Simulation summary

Q: What does DD-PBE0 on HSE06 geometries give for vanadium (V, which isn't a vacancy) on Si's site in alpha-quartz SiO2 (P3221) (charge -1, spin 1, about C2 symmetry, nucleus: O with 1 Si at 1.58 Å and 1 V at 1.86 Å, 1.86 Å from the atom with the most spin, mean of 4 alike)?
A: The Fermi contact hyperfine coupling a$_{iso}$ of ¹⁷O is 3.63 MHz, the ¹⁷O anisotropic HFCC A$_{aniso}$ (A∥ = A$_{iso}$ + 2A_aniso) is 1.20 MHz, the ¹⁷O nuclear quadrupole coupling e²Qq/h is -3.24 MHz and the N↑ − N↓ in the atom's Voronoi cell is 0.037 electrons.

Task: estimate the PBEsol on HSE06 geometries result for Co substituting for Hf in m-HfO$_2$ (charge +1, spin 1, about C1 symmetry, nucleus: O with 3 Hf at 2.04 to 2.17 Å, 4.01 Å from the atom with the most spin) (remark: a lower, rearranged state exists; the ground state is unsure; another electronic state than HSE06's).
Answer: Fermi contact hyperfine coupling a$_{iso}$ of ¹⁷O -2.20 MHz, ¹⁷O anisotropic HFCC A$_{aniso}$ (A∥ = A$_{iso}$ + 2A_aniso) -4.17 MHz, ¹⁷O nuclear quadrupole coupling e²Qq/h 0.96 MHz and N↑ − N↓ in the atom's Voronoi cell 0.052 electrons

Q: What does r2SCAN on HSE06 geometries give for N on O's site in θ-Al2O3 (C2/m) (charge +2, spin 1/2, on the O site with 3 Al at a mean 1.83 Å, about C1 symmetry, nucleus: O with 4 Al at 1.81 to 2.10 Å, 3.01 Å from the atom with the most spin) (remark: in a test radical the isotropic part was over 25% off the all-electron value)?
A: The Fermi contact hyperfine coupling a$_{iso}$ of ¹⁷O is -4.23 MHz and the ¹⁷O anisotropic HFCC A$_{aniso}$ (A∥ = A$_{iso}$ + 2A_aniso) is -2.49 MHz.